Computed values

| compound | space group | system | functional | remark | result | observed |
|---|---|---|---|---|---|---|
| monoclinic PtNiGe₂ | P2₁/m | ε_biax = -1.5% in the (001) plane | optB88-vdW | - | density of electronic states g(E) within roughly 0.2 eV on either side of the Fermi level 0.394 states/eV per atom; E_strain 4.165 meV per atom; average in-plane stress (tensile positive) -2.931 GPa | - |
| hexagonal SiGe | P6₃/mmc | - | PBEsol | - | density of electronic states g(E) within roughly 0.2 eV on either side of the Fermi level 0.367 states/eV per atom; ⟨v_F⟩ 11.02 10⁵ m/s; shear modulus (VRH average) 28.44 GPa; Hill-averaged Young's modulus 76.45 GPa; ΔE (vs. P3m1 phase) 248.2 meV per atom; Poisson's ratio from the Hill-averaged bulk and shear moduli 0.344 | - |
| rhombohedral WMo | R3̄m | - | PBE | doubtful: the k-mesh, or the interpolation on it, may be too coarse | density of electronic states g(E) within roughly 0.2 eV on either side of the Fermi level 0.791 states/eV per atom; ⟨v_F⟩ 6.549 10⁵ m/s | - |
| orthorhombic Cu₆AlGe | Pmm2 | - | PBEsol | - | density of electronic states g(E) within roughly 0.2 eV on either side of the Fermi level 0.278 states/eV per atom | - |
| monoclinic PdIr₃Ge₂Si₂ | Pm | - | PBE | - | density of electronic states g(E) within roughly 0.2 eV on either side of the Fermi level 0.279 states/eV per atom | - |
| orthorhombic FeNiB | Fmmm | ε_[001] = +1.5%, uniaxial | LDA (VWN) | - | density of electronic states g(E) within roughly 0.2 eV on either side of the Fermi level 0.923 states/eV per atom; spin polarisation in the vicinity of the Fermi level -11.80 %; maximum local spin moment 1.278 μ_B | - |
| tetragonal ZrTi₃NbN₅ | I4mm | - | r2SCAN | - | density of electronic states g(E) within roughly 0.2 eV on either side of the Fermi level 0.397 states/eV per atom | - |
| face-centered cubic Pd | - | at 7.5 GPa | PBEsol | - | density of electronic states g(E) within roughly 0.2 eV on either side of the Fermi level 2.043 states/eV per atom; ⟨v_F⟩ 3.124 10⁵ m/s; free-carrier plasma energy averaged over all directions 7.737 eV; orientationally averaged ρλ figure of merit 3.940 10⁻¹⁶ Ω m² | Pd (Fm-3m) at ambient pressure: plasma energy = 6.5 eV (crystalline, Drude fit) |
| tetragonal Ba₃Hf₃Al₂ | P4̄m2 | at 6 GPa | PBE | - | density of electronic states g(E) within roughly 0.2 eV on either side of the Fermi level 1.159 states/eV per atom | - |
| CrMnSb2 | P-3m1 | - | PBE | - | density of electronic states g(E) within roughly 0.2 eV on either side of the Fermi level 0.575 states/eV per atom; ⟨v_F⟩ 4.449 10⁵ m/s; spin polarisation in the vicinity of the Fermi level 10.43 %; maximum local spin moment 2.971 μ_B | - |
| IrPt2NiSi4 | Pm | at 4 GPa | PBEsol | - | density of electronic states g(E) within roughly 0.2 eV on either side of the Fermi level 0.255 states/eV per atom | - |
| tetragonal Ca₂TiTaO₆ | P4/mmm | - | PBE | - | density of electronic states g(E) within roughly 0.2 eV on either side of the Fermi level 0.211 states/eV per atom | - |
| CuO | - | free-standing 2D crystal, in-plane uniaxial ε = +2.4%, ⊥ shortest lattice translation, other dimensions kept constant | PBEsol | - | density of electronic states g(E) within roughly 0.2 eV on either side of the Fermi level 0.449 states/eV per atom; in-plane uniaxial stress (+ tensile, − compressive) 2.502 N/m | - |
| C54 TiSi₂ | Fddd | - | LDA | - | density of electronic states g(E) within roughly 0.2 eV on either side of the Fermi level 0.376 states/eV per atom | - |
| trigonal Mo₂Rh₃ | P3̄m1 | at 10 GPa | PBEsol | - | density of electronic states g(E) within roughly 0.2 eV on either side of the Fermi level 1.259 states/eV per atom | - |
| orthorhombic ZrTiSi₂ | Pmc2₁ | ε_biax = +2.4% in the (001) plane | PBEsol+SOC | - | density of electronic states g(E) within roughly 0.2 eV on either side of the Fermi level 0.305 states/eV per atom | - |
| orthorhombic RhCu₃ | Cmme | - | r2SCAN | - | density of electronic states g(E) within roughly 0.2 eV on either side of the Fermi level 0.668 states/eV per atom | - |
| orthorhombic PdNiSi₂ | Pmc2₁ | +3% equibiaxial strain in (100), other strain components zero | PBEsol | - | density of electronic states g(E) within roughly 0.2 eV on either side of the Fermi level 0.310 states/eV per atom; E_strain 26.48 meV per atom; average in-plane stress (tensile positive) 9.948 GPa | - |
| hcp Al | P63/mmc | -1% biaxial strain in the (0001) plane | PBEsol | - | density of electronic states g(E) within roughly 0.2 eV on either side of the Fermi level 0.423 states/eV per atom; ⟨v_F⟩ 14.74 10⁵ m/s | - |
| orthorhombic NiSi | Pmmn | - | r2SCAN | - | density of electronic states g(E) within roughly 0.2 eV on either side of the Fermi level 0.258 states/eV per atom; ⟨v_F⟩ 6.063 10⁵ m/s | - |
| orthorhombic SrCaTa₂O₆ | Imm2 | ε_biax = -3.6% in the (001) plane | PBEsol | - | density of electronic states g(E) within roughly 0.2 eV on either side of the Fermi level 0.280 states/eV per atom; E_strain 30.09 meV per atom; average in-plane stress (tensile positive) -10.90 GPa | - |
| hexagonal Bi | P6₃/mmc | - | PBE | - | density of electronic states g(E) within roughly 0.2 eV on either side of the Fermi level 0.631 states/eV per atom; ⟨v_F⟩ 11.86 10⁵ m/s | - |
| cubic TiAgGa₂ | Fm3̄m | - | PBE | - | density of electronic states g(E) within roughly 0.2 eV on either side of the Fermi level 0.843 states/eV per atom; ⟨v_F⟩ 2.966 10⁵ m/s; spin polarisation in the vicinity of the Fermi level 47.13 %; shear modulus (VRH average) 14.57 GPa; Hill-averaged Young's modulus 41.48 GPa; elastic stiffness c11 101.9 GPa | - |
| cubic FeCoAgPb | F4̄3m | at 3 GPa | PBE | doubtful | density of electronic states g(E) within roughly 0.2 eV on either side of the Fermi level 0.573 states/eV per atom; spin polarisation in the vicinity of the Fermi level -33.92 % | - |
| cubic Hf₃Cu | Pm3̄m | - | MS2 | - | density of electronic states g(E) within roughly 0.2 eV on either side of the Fermi level 1.346 states/eV per atom; ⟨v_F⟩ 2.423 10⁵ m/s | - |
| WPt2Se6 | - | sheet | PBEsol | doubtful: the average over energy may be far from the value at the Fermi level itself, and can even change the other way | density of electronic states g(E) within roughly 0.2 eV on either side of the Fermi level 0.660 states/eV per atom | - |
| NbW2Mo3 | Cmm2 | +3% biaxial strain in the (010) plane, other dimensions held | revPBE | - | density of electronic states g(E) within roughly 0.2 eV on either side of the Fermi level 0.536 states/eV per atom | - |
| PtNi3Ge2Si2 | P4mm | -3% biaxial strain in the (001) plane | rVV10 | - | density of electronic states g(E) within roughly 0.2 eV on either side of the Fermi level 0.322 states/eV per atom | - |
| PtPb4 | P4/nbm | -0.75% biaxial strain in the (100) plane | PBE | - | density of electronic states g(E) within roughly 0.2 eV on either side of the Fermi level 0.524 states/eV per atom; E_strain 0.691 meV per atom; average in-plane stress (tensile positive) -0.474 GPa | - |
| tetragonal Ca₂TiNbO₆ | P4/mmm | - | PBE | doubtful | density of electronic states g(E) within roughly 0.2 eV on either side of the Fermi level 0.195 states/eV per atom | - |
| SnMoS₄ | - | free-standing 2D crystal, isotropic in-plane strain of +1% | RPBE | - | density of electronic states g(E) within roughly 0.2 eV on either side of the Fermi level 0.394 states/eV per atom | - |
| rhombohedral RuNiGe₄ | R3̄m | +3% equibiaxial strain in (112̄0), other strain components zero | PBE | - | density of electronic states g(E) within roughly 0.2 eV on either side of the Fermi level 0.529 states/eV per atom; E_strain 22.00 meV per atom; average in-plane stress (tensile positive) 6.333 GPa | - |